Compound & Symmetry & System & Theory & Remark & Result \\
\hline
Co$_{2}$NiSiGe & P3m1 & - & rSCAN & - & density of states within about 0.2 eV of the Fermi energy 0.731 states/eV per atom \\
ordered Cs$_{0.5}$Rb$_{0.5}$CdBr$_{3}$ & Fm-3m & - & HSE06@PBE & - & calculated energy band gap 1.80 eV \\
HfTa3Se3O5 & Pmm2 & - & PBE & doubtful: it includes the strain energy of another functional's geometry & E$_{form}$ -1.90 eV atom⁻¹ \\
ordered Ge$_{0.25}$Si$_{0.75}$ & Cm & Sb at the Si position (Sb$_{Si}$) (site 6 of 9), 1 in 18 & PBEsol & - & substitution energy 0.92 eV \\
α-elemental bismuth & - & - & WC & doubtful & density of states within about 0.2 eV of the Fermi energy 0.043 states/eV per atom \\
Sn2Ge2SSe3 & Pm & sheet, 1 layer & rev-vdW-DF2 & - & electron band mass 0.21 m_0 \\
Hf4Nb2CN5 & P-3m1 & O substituting for N (site 3 of 3), 5% O & PBEsol & - & a-axis lattice constant 3.079 Å; c-axis lattice parameter 16.31 Å; doped-site bond distance d$_{avg}$, averaged over the 6 nearest neighbours 2.253 Å; lattice volume change on a per-atom basis 0.020 % \\
PdNi2 & P-3m1 & (11-20) surface, 6.6 Å film & revPBE & - & net magnetic moment μ 0.58 μB per atom \\
ordered Hf$_{0.5}$Zr$_{0.5}$S$_{2}$ & Pc & - & r2SCAN & - & mean atomic volume 20.0 Å^3/atom \\
MoTiN$_{2}$ & P6$_{3}$/mmc & W at the Mo position (W$_{Mo}$), 1 in 8 & LDA & - & density of states within about 0.4 eV of the Fermi energy 0.532 states/eV per atom \\
rock-salt lutetium monosulfide & Fm-3m & - & PBE+D3(BJ) & - & compression modulus 113 GPa \\
zinc-blende mercury(II) selenide & F-43m & (110) face, 11.1 Å film & PBE & - & surface energy 0.14 J/m² \\
ordered PdGe$_{0.5}$Si$_{0.5}$ & Pmn2$_{1}$ & - & PBE & - & density of states within about 0.2 eV of the Fermi energy 0.243 states/eV per atom \\
Sn$_{2}$KAsBr$_{2}$ & P-6m2 & (11-20) face, 8.3 Å film & PBEsol & - & ⟨d$_{NN}$⟩ 2.917 Å; extent of the slab's atomic coordinates along the surface normal 7.169 Å; shortest interatomic distance 2.772 Å \\
ordered Sn$_{0.25}$Ge$_{0.75}$ & Cc & - & PBEsol & - & mean atomic volume 23.3 Å^3/atom \\
CuAg & R-3m & (11-20) face, 6.9 Å film & EAM (force field) & - & surface energy 1.28 J/m² \\
MgCdZn2O4 & P3m1 & - & PBE & doubtful & ε$_{∞}$ (isotropic average) 5.497; polarization-averaged long-wavelength refractive index 2.345 \\
LiLaVO4 & P4/nmm & (100) surface, 7.6 Å film & r2SCAN & - & density of states within about 0.2 eV of the Fermi energy 0.184 states/eV per atom; maximum spin magnetic moment on a single atom 0.779 μ_B \\
MoW$_{2}$S$_{5}$Se & - & atomically thin sheet & PBE & doubtful & electron affinity 4.14 eV \\
ordered MoS$_{1.5}$Te$_{0.5}$ & P3m1 & neutral S on the Mo site (S$_{Mo}$) (next to 3 S and 3 Te), 24-atom cell, from the pure elements & PBE+D3(BJ) & - & defect formation energy 4.10 eV \\
ordered MoSe$_{0.5}$Te$_{1.5}$ & P3m1 & neutral Se monovacancy (V$_{Se}$), 24-atom cell, from the pure elements & MACE-MPA-0 (machine-learned potential) & doubtful: it includes the strain energy of another functional's geometry & defect formation energy 2.84 eV \\
ferroelectric lithium metatantalate & R3c & (11-20) face, 5.2 Å film & revPBE & - & electron affinity 2.12 eV \\
ordered LiTa$_{0.5}$Nb$_{0.5}$O$_{3}$ & R3 & - & LDA & doubtful: it includes the strain energy of another functional's geometry & mixing energy relative to LiNbO$_{3}$ and LiTaO$_{3}$ in the R3c structure 1.360 meV atom⁻¹ \\
ordered Na$_{0.5}$Li$_{0.5}$Ga$_{4}$ & C2/m & neutral Ga monovacancy (V$_{Ga}$) (site 4 of 4), 30-atom cell & r2SCAN & - & density of states within about 0.4 eV of the Fermi energy 0.258 states/eV per atom \\
ordered Ge$_{0.5}$SiSn$_{0.5}$C & I-4m2 & neutral C self-interstitial (C$_{i}$), 54-atom cell & r2SCAN & - & density of states within about 0.4 eV of the Fermi energy 0.103 states/eV per atom \\
3C-carborundum & F-43m & (110) face, 9.2 Å film, hydrogen-capped & LDA & - & electron affinity 3.31 eV \\
AgCaAs & P6$_{3}$/mmc & (11-20) face, 4.4 Å film & r2SCAN & - & electron affinity 3.40 eV \\
ordered InP$_{0.8}$As$_{0.2}$ & I-4m2 & (100) face, 8.5 Å film & PBE & - & ⟨d$_{NN}$⟩ 2.566 Å; extent of the slab's atomic coordinates along the surface normal 7.003 Å; shortest interatomic distance 2.544 Å \\
boron nitride & Fmm2 & atomically thin sheet, 1 layer & non-SCC DFTB+LJ (tight binding) & - & reciprocal of the direction-averaged inverse hole effective mass 0.650 m_0 \\
ordered Ga$_{0.5}$Al$_{0.5}$N & P3m1 & - & PBEsol & - & E$_{form}$ -1.07 eV atom⁻¹ \\
InSc$_{6}$N$_{7}$ & Immm & neutral Sc monovacancy (V$_{Sc}$) (site 1 of 3), 28-atom cell, from the pure elements & PBE & - & defect formation energy 9.28 eV \\
Sn$_{5}$Li$_{2}$ & P4/mbm & - & LAK & doubtful & density of states within about 0.4 eV of the Fermi energy 0.334 states/eV per atom \\